orthorhombic Sc3GaTe6 (scandium gallium telluride) (Cmc2_1, No. 36), Sc-site vacancy, 8b site (0.18, 0.4, 0.11), under growth conditions most favorable to the defect by r2SCAN+rVV10 with HSE06 band edges => formation energy E_f of the defect with charge +1 for a Fermi level at the top of the valence band 0.72 eV, formation energy E_f of the defect with charge 0 for a Fermi level at the top of the valence band 1.14 eV, formation energy E_f of the defect with charge -1 for a Fermi level at the top of the valence band 1.22 eV, formation energy E_f of the defect with charge -2 for a Fermi level at the top of the valence band 1.83 eV, formation energy E_f of the defect with charge -3 for a Fermi level at the top of the valence band 2.16 eV
tetragonal Sr2MgMoO6, Mg-site vacancy, in the growth limit that most favours this defect by r2SCAN with HSE06 band edges (remark: further charges may be stable) => formation energy E_f of the defect with charge 0 for a Fermi level at the top of the valence band 4.12 eV, formation energy E_f of the defect with charge -2 for a Fermi level at the top of the valence band 6.03 eV
monoclinic PdGeS3 (C2/m, No. 12), S interstitial, in the growth limit that most favours this defect by r2SCAN+rVV10 with HSE06 band edges (remark: further charges may be stable) => formation energy E_f of the defect with charge +2 for a Fermi level at the top of the valence band 1.23 eV, formation energy E_f of the defect with charge +1 for a Fermi level at the top of the valence band 1.59 eV, formation energy E_f of the defect with charge 0 for a Fermi level at the top of the valence band 1.86 eV, formation energy E_f of the defect with charge -1 for a Fermi level at the top of the valence band 4.50 eV, formation energy E_f of the defect with charge -2 for a Fermi level at the top of the valence band 6.05 eV
tetragonal ordered BeSn0.5Ge0.5P2 (I-4, No. 82), Al substituting for Sn, in the growth limit that most favours this defect by r2SCAN with HSE06 band edges => formation energy E_f of the defect with charge 0 for a Fermi level at the top of the valence band 0.81 eV, formation energy E_f of the defect with charge -1 for a Fermi level at the top of the valence band 0.85 eV
triclinic Te3SeO8 (P-1, No. 2), N substituting for O, 2i, frac. coords. 0.24 0.97 0.43, growth conditions minimizing the defect's E_form by r2SCAN+rVV10 with HSE06 band edges => formation energy E_f of the defect with charge +3 for a Fermi level at the top of the valence band 0.58 eV, formation energy E_f of the defect with charge +2 for a Fermi level at the top of the valence band 1.59 eV, formation energy E_f of the defect with charge 0 for a Fermi level at the top of the valence band 3.97 eV, formation energy E_f of the defect with charge -1 for a Fermi level at the top of the valence band 4.83 eV
luzonite-type In0.25Ga0.75N, In-site vacancy, chemical potentials set by the host's decomposition products by r2SCAN with HSE06 band edges => formation energy E_f of the defect with charge +3 for a Fermi level at the top of the valence band 3.84 eV, formation energy E_f of the defect with charge +2 for a Fermi level at the top of the valence band 5.12 eV, formation energy E_f of the defect with charge 0 for a Fermi level at the top of the valence band 5.80 eV, formation energy E_f of the defect with charge -1 for a Fermi level at the top of the valence band 7.37 eV, formation energy E_f of the defect with charge -2 for a Fermi level at the top of the valence band 9.41 eV, formation energy E_f of the defect with charge -3 for a Fermi level at the top of the valence band 11.84 eV
B-Ta2O5, Fe substituting for Ta, in the growth limit that most favours this defect by r2SCAN with HSE06 band edges => formation energy E_f of the defect with charge +1 for a Fermi level at the top of the valence band 1.84 eV, formation energy E_f of the defect with charge 0 for a Fermi level at the top of the valence band 2.75 eV, formation energy E_f of the defect with charge -1 for a Fermi level at the top of the valence band 4.37 eV, formation energy E_f of the defect with charge -2 for a Fermi level at the top of the valence band 5.99 eV, formation energy E_f of the defect with charge -3 for a Fermi level at the top of the valence band 9.81 eV
TlBiS2 (R-3m), S on Bi's site, in the growth that favours it most by r2SCAN+rVV10 with HSE06 band edges => formation energy E_f of the defect with charge +1 for a Fermi level at the top of the valence band 1.21 eV, formation energy E_f of the defect with charge 0 for a Fermi level at the top of the valence band 1.36 eV, formation energy E_f of the defect with charge -1 for a Fermi level at the top of the valence band 1.57 eV
triclinic BaAg2SnSeS3 (P1, No. 1), La substituting for Ba, in the growth limit that most favours this defect by r2SCAN+rVV10 with HSE06 band edges (remark: further charges may be stable) => formation energy E_f of the defect with charge +1 for a Fermi level at the top of the valence band 0.68 eV, formation energy E_f of the defect with charge -1 for a Fermi level at the top of the valence band 2.29 eV
LiTbSe2 (R-3m), Mg on Tb's site, in the growth that favours it most by r2SCAN with HSE06 band edges => formation energy E_f of the defect with charge +1 for a Fermi level at the top of the valence band 0.99 eV, formation energy E_f of the defect with charge 0 for a Fermi level at the top of the valence band 1.05 eV, formation energy E_f of the defect with charge -1 for a Fermi level at the top of the valence band 1.21 eV
orthorhombic Ag2GeTe2S (Cmc2_1, No. 36), S-site vacancy, in the growth limit that most favours this defect by r2SCAN+rVV10 with HSE06 band edges (remark: further charges may be stable) => formation energy E_f of the defect with charge -1 for a Fermi level at the top of the valence band 1.42 eV, formation energy E_f of the defect with charge -2 for a Fermi level at the top of the valence band 1.60 eV
3R-MoS2, F substituting for S, Wyckoff site 3a, (x, y, z) = (0, 0, 0.42), atomic chemical potentials minimizing the defect formation energy by r2SCAN+rVV10 with HSE06 band edges => formation energy E_f of the defect with charge +1 for a Fermi level at the top of the valence band 0.74 eV, formation energy E_f of the defect with charge 0 for a Fermi level at the top of the valence band 1.43 eV, formation energy E_f of the defect with charge -1 for a Fermi level at the top of the valence band 2.77 eV